Calculated properties

According to r2SCAN, an O atom (bonded to 3 In and 1 Ga; 2.83 Å from the defect) at interstitial H (charge +1; as a hydroxyl; nearest metals Zn at 2.5 Å, Zn at 2.5 Å, In at 2.8 Å, In at 2.8 Å and Ga at 2.9 Å) in low-density a-InGaZnO4 (ρ = 5.24 g/cm³) (remark: such values missed their lab check; a learned potential made the glass; includes a lasting rearrangement of the glass) has a nuclear quadrupole coupling constant C_Q of ¹⁷O of -1.46 MHz and an EFG tensor asymmetry of 0.24.

At the LAK on r²SCAN geometries level, an O atom (bonded to 2 In and 1 Zn at 1.95 to 2.06 Å) in amorphous phase of In-Ga-Zn-O with 4:2:3 cation stoichiometry (quenched sample no. 3, free of defects) (remark: such values missed their lab check; a learned potential made the glass) shows a nuclear quadrupole coupling constant C_Q of ¹⁷O of 4.80 MHz.

At the LAK on r²SCAN geometries level, an O atom (bonded to 4 In; 3.02 Å from the defect) at an O vacancy holding two H (charge +2; as one H on metal and a hydroxyl; the missing O was bonded to 3 In; nearest metals In at 1.8 Å, In at 2.2 Å, In at 2.3 Å, In at 3.7 Å and In at 3.7 Å) in amorphous InGaO_x (In/Ga = 3/1) (remark: such values missed their lab check; a learned potential made the glass) shows a nuclear quadrupole coupling constant C_Q of ¹⁷O of -1.84 MHz.

According to LAK on r²SCAN geometries, an O atom (bonded to 1 In and 2 Ga; 2.72 Å from the defect) at an O vacancy (charge 0; the missing O was bonded to 1 In and 3 Ga; nearest metals Ga at 1.3 Å, In at 2.2 Å, Ga at 2.4 Å, Ga at 3.0 Å and In at 3.5 Å) in amorphous InGaO_x (In/Ga = 1/5) (remark: such values missed their lab check; a learned potential made the glass) has a nuclear quadrupole coupling constant C_Q of ¹⁷O of 3.52 MHz.

At the r2SCAN level, an O atom (bonded to 1 In and 2 Ga at 1.80 to 2.16 Å) in amorphous phase of In-Ga-Zn-O with 1:2:1 cation stoichiometry (quenched sample no. 4, free of defects) (remark: such values missed their lab check; a learned potential made the glass) shows a nuclear quadrupole coupling constant C_Q of ¹⁷O of 6.37 MHz and an EFG tensor asymmetry of 0.63.

According to r2SCAN, an O atom (bonded to 4 In at 2.12 to 2.40 Å) in a-In2O3 (quenched sample no. 3, free of defects) (remark: such values missed their lab check; a learned potential made the glass) has a nuclear quadrupole coupling constant C_Q of ¹⁷O of -2.52 MHz and an EFG tensor asymmetry of 0.55.

At the r²SCAN with semicore states level, an O atom (bonded to 2 In and 2 Zn at 2.03 to 2.32 Å) in amorphous In-Ga-Zn oxide (In:Ga:Zn = 1:1:2) (defect-free, quenched sample 4) (remark: such values missed their lab check; a learned potential made the glass; the sign means little, as η is near 1) shows a nuclear quadrupole coupling constant C_Q of ¹⁷O of 2.13 MHz.

According to HSE06 on r²SCAN geometries, an O atom (bonded to 1 In and 2 Ga at 1.80 to 2.17 Å) (the lower in coupling of 2 such) in amorphous In-Ga-Zn oxide (In:Ga:Zn = 2:2:1) (defect-free, quenched sample 3) (remark: such values missed their lab check; a learned potential made the glass; the sign means little, as η is near 1) has a nuclear quadrupole coupling constant C_Q of ¹⁷O of 4.42 MHz.

At the HSE06 on r²SCAN geometries level, an O atom (bonded to 2 Ga and 1 Zn at 1.80 to 1.98 Å) in amorphous phase of In-Ga-Zn-O with 3:1:2 cation stoichiometry (quenched sample no. 1, free of defects) (remark: such values missed their lab check; a learned potential made the glass) shows a nuclear quadrupole coupling constant C_Q of ¹⁷O of -5.18 MHz.

At the LAK on r²SCAN geometries level, an O atom (bonded to 2 In and 2 Zn; 3.46 Å from the defect) at interstitial H (charge -1; as a hydroxyl; nearest metals Zn at 2.0 Å, Zn at 2.2 Å, Zn at 2.6 Å, In at 2.6 Å and Zn at 2.7 Å) in amorphous InZnO_x (In/Zn = 1/3) (remark: such values missed their lab check; a learned potential made the glass; it may ionize in a larger cell; metals trap two of the electrons, and in HSE06 such forms are almost never as stable as charge +1) shows a nuclear quadrupole coupling constant C_Q of ¹⁷O of 1.09 MHz.

At the HSE06 on r²SCAN geometries level, an O atom (bonded to 3 In and 1 Zn; 3.48 Å from the defect) at an O vacancy (charge +2; the missing O was bonded to 2 In and 2 Zn; nearest metals In at 2.2 Å, In at 2.3 Å, Zn at 2.4 Å, Zn at 2.8 Å and Zn at 3.0 Å) in amorphous phase of In-Ga-Zn-O with 3:1:1 cation stoichiometry (remark: such values missed their lab check; a learned potential made the glass; the sign means little, as η is near 1) shows a nuclear quadrupole coupling constant C_Q of ¹⁷O of 1.48 MHz.

At the LAK on r²SCAN geometries level, an O atom (bonded to 1 In, 2 Ga and 1 Zn; 2.98 Å from the defect) at an O vacancy (charge +2; the missing O was bonded to 1 In, 1 Ga and 1 Zn; nearest metals Zn at 2.3 Å, Ga at 2.7 Å, In at 3.0 Å, In at 3.1 Å and Ga at 3.4 Å) in amorphous In-Ga-Zn oxide (In:Ga:Zn = 2:1:2) (remark: such values missed their lab check; a learned potential made the glass) shows a nuclear quadrupole coupling constant C_Q of ¹⁷O of -2.99 MHz.